Computed values

4H-SiC [P63mc], complex formed by a C monovacancy and vanadium substituting for Si, 4H polytype, charge 0, spin 1/2, on the hexagonal site of C and the hexagonal site of Si, about Cs symmetry, nucleus: V with 3 C at 2.05 Å, part of the defect and with the most spin by DD-PBE0 on HSE06 geometries (remark: not checked against measurements) => quadrupole coupling eQVzz/h of ⁵¹V 3.14 MHz